crystal	case	theory	remark	result
gas-phase reaction In(OiPr)3 → InH(OiPr)2 + Me2CO	-	r2SCAN-D4//PBE0-D3(BJ)	not checked against measurements	enthalpy of reaction at 298 K 74.8 kJ/mol
gas-phase reaction Ta((CH3)3CN)(N(CH3)2)3 → Ta(CH3C(CH3)N)(N(CH3)2)3 + CH3	-	optB88-vdW//PBE0-D3(BJ)	not checked against measurements	enthalpy of reaction at 298 K 279.8 kJ/mol
gas-phase reaction Si(CH3)3(OC(CF3)(CHC(CF3)(O))) → Hhfac + Si(CH2)(CH3)2	Hhfac: hexafluoroacetylacetone (enol)	ωB97M(2)//PBE0-D3(BJ)	not checked against measurements	enthalpy of reaction at 298 K 294.9 kJ/mol
gas-phase reaction MoOF4 → MoF4 + O	-	optB88-vdW//PBE0-D3(BJ)	not checked against measurements	enthalpy of reaction at 298 K 661.9 kJ/mol
gas-phase reaction MoF6 + H2 → MoHF5 + HF	-	ωB97M(2)//PBE0-D3(BJ)	not checked against measurements	enthalpy of reaction at 298 K 118.5 kJ/mol
gas-phase reaction Ru(C2H5)Cp(CO)2 → Ru(C2H5)Cp(CO) + CO	-	r2SCAN+rVV10//PBE0-D3(BJ)	the same calculation in ωB97M-V missed its lab check	enthalpy of reaction at 298 K 174.9 kJ/mol
gas-phase formation of Ta(SiHCl2)I4 and HI from TaI5 and SiH2Cl2 by silylation	-	r2SCAN-D4//ωB97X-D3(BJ)	not checked against measurements	ΔH_rxn at 298 K 98.0 kJ/mol
gas-phase reaction SiH3(NEt2) + NH3 → SiH2(NH2)(NEt2) + H2	-	ωB97M(2)//PBE0-D3(BJ)	-	enthalpy of reaction at 298 K -54.9 kJ/mol